{"formula": "orthorhombic CCo₂", "sg": "#58", "case": "Bi substituting for Co, site fraction 1/16", "xc": "DFT (LDA)", "density of states within about 0.4 eV of the Fermi level [states/eV per atom]": 0.931}
{"formula": "triclinic AsO₈SbSc₂", "sg": "#2", "xc": "LAK", "volume [Å³/atom]": 11.3}
{"formula": "orthorhombic Ag₄Zn", "sg": "#71", "xc": "r2SCAN+rVV10", "density of states within about 0.4 eV of the Fermi level [states/eV per atom]": 0.265}
{"formula": "Fe2RhAu5Al4", "sg": "I4/mmm", "xc": "DFT-PBEsol", "density [g/cm³]": 12.17, "mean distance to the nearest neighbour [Å]": 2.661, "lattice constant a [Å]": 4.258, "lattice constant c [Å]": 19.68, "mean distance from Rh to its 8 nearest neighbours [Å]": 2.662, "mean distance from Au to its 8 nearest neighbours [Å]": 2.693}
{"formula": "tetragonal AlNaSi", "sg": "#129", "case": "Ge substituting for Si, site fraction 1/8", "xc": "LAK", "density of states within about 0.4 eV of the Fermi level [states/eV per atom]": 0.095}
{"formula": "UGa3", "sg": "Pm-3m", "case": "neutral B interstitial, 32-atom cell", "xc": "DFT-PBEsol", "density of states within about 0.4 eV of the Fermi level [states/eV per atom]": 1.222, "net spin moment of the cell [μB]": 0.000, "largest spin moment on one atom [μB]": 1.935}
{"formula": "gamma-TiAl", "sg": "P4/mmm", "case": "As substituting for Al, 4.17% As", "xc": "DFT-PBEsol", "density of states within about 0.4 eV of the Fermi level [states/eV per atom]": 0.862}
{"formula": "CdGeO₃ perovskite (1 0 0)", "sg": "#62", "case": "film thickness 10.6 Å", "xc": "DFT (LDA)", "electron affinity [eV]": 5.14}